C (Fd-3m), interstitial B, charge +1 | DFT (PBEsol) (remark: from a small supercell, whose images affect the defect strongly) | distance from B to C (the nearest C) 1.33 Å | stretching force constant between B and C (the nearest C) 57.4 eV/Å² | distance from B to C (the 2nd to 3rd nearest C) 1.46 Å | stretching force constant between B and C (the 2nd to 3rd nearest C) 30.3 eV/Å²
4H-SiC (P63mc), boron in an interstitial position, 4H, q = +3 | DFT (r2SCAN) | distance from B to C (the nearest C) 1.73 Å | stretching force constant between B and C (the nearest C) 2.4 eV/Å² | distance from B to C (the 2nd to 4th nearest C) 1.75 Å | stretching force constant between B and C (the 2nd to 4th nearest C) 1.6 eV/Å² | distance from B to Si (the 6 nearest Si) 2.31 Å | stretching force constant between B and Si (the 6 nearest Si) 5.4 eV/Å²